First-principles data

Task: estimate the DFT (r2SCAN) result for C2InTaV2 (P6_3/mmc).
Answer: tantalum 5d occupation number per atom 3.8, vanadium 3d occupation number per atom 3.9, occupied V 3d band center relative to the Fermi level -2.49 eV, indium 5s occupation number per atom 1.1, occupied In 5s band center relative to the Fermi level -6.05 eV and indium 5p occupation number per atom 2.3